First-principles data

Within PBEsol, trigonal Ta3NbV2N6 [No. 150] (remark: doubtful) is found to have a N(E) within ~0.4 eV of EF of 0.213 states/eV per atom. cubic perovskite calcium stannate was studied in PBEsol, where its calculated minimum vertical band gap equals 2.795 eV. Pb2ZrRuO6 [Pmm2] was studied in LDA, where its ΔHf equals -2.03 eV atom⁻¹. HfTi3O8 [C2/m] was studied in SevenNet-l3i5 (machine-learned potential), where its ΔHf equals -3.13 eV atom⁻¹. Within PET-MAD-S 1.6+D3(BJ) (machine-learned potential), trigonal In3GaSe3S [No. 156] (+3% biaxial strain in the (0001) plane, other dimensions held) is found to have a ΔE vs. the undeformed cell of 14.82 meV atom⁻¹ and an average in-plane stress (tensile positive) of 2.705 GPa. AgGaTe2 [C2/m] (on the lattice of AuGaTe2) was studied in PBE, where its N(E) within ~0.2 eV of EF equals 0.539 states/eV per atom and its mean Fermi velocity ⟨vF⟩ equals 6.602 10⁵ m/s. tetragonal Cs2RbFeF5 [No. 127] was studied in r2SCAN, where its calculated Eg sampled on the k-grid (possibly larger than the full-zone gap, set to 0 when less than 0.1 eV) equals 2.19 eV. orthorhombic LaSc3N4 [No. 65] (Imma order with 42% unlike pairs) was studied in PET-OMAD-S (machine-learned potential), where its configurational energy (Cmmm ordering taken as zero) equals -0.637 meV atom⁻¹.